* rhombohedral BiAlO3 (R3c), +1.2% uniaxial strain along [0001]: PW91 calculated VBM–CBM gap 3.0 eV
* InAl2Ga3N3P3 (P31m, #157), (11-20) plane strained biaxially by +3%: LDA calculated VBM–CBM gap 0.0 eV
* SbP5As6 (Cm, #8): r2SCAN calculated VBM–CBM gap 0.0 eV
* MnMoC2 (P63/mmc), at 3 GPa: r2SCAN calculated VBM–CBM gap 0.0 eV
* Al6Cu2Ag (P2/m, #10): PBEsol calculated VBM–CBM gap 0.0 eV
* Na2O (Pn-3m, #224): RPBE calculated VBM–CBM gap 0.7 eV
* Pt3Fe5 (Im-3m, #229), in the Fe5Co3 lattice: PBE calculated VBM–CBM gap 0.0 eV
* LaLi3PSb (P3m1, #156): LDA calculated VBM–CBM gap 0.3 eV
* NaMgHBr2 (Pmmm), at 5 GPa: PBE calculated VBM–CBM gap 3.9 eV
* Zn5S3SeTe (C222, #21): vdW-DF-cx calculated VBM–CBM gap 1.4 eV
* PtSnHfSe6 (P3m1, #156): HSEsol (remark: doubtful: the step to a band edge, which was taken from another method's bands, may not hold here) calculated VBM–CBM gap 0.2 eV
* ordered Sn0.5Ge0.5S (Pmn21, #31): GW (G0W0 from PBE) calculated VBM–CBM gap 1.0 eV
* h-BN (P63/mmc, #194): LDA (VWN) calculated VBM–CBM gap 3.4 eV [experiment: band gap 5.96 eV (hexagonal, quasi-direct)]
* GaAlNAs (P3m1): PBEsol calculated VBM–CBM gap 0.0 eV
* AlCo (R-3m, #166), non-spin-polarized: PBE calculated VBM–CBM gap 0.0 eV [experiment: AlCo (Pm-3m): band gap 0 eV (metallic, no gap)]
* TiHfN (Cmmm, #65): TPSS calculated VBM–CBM gap 0.0 eV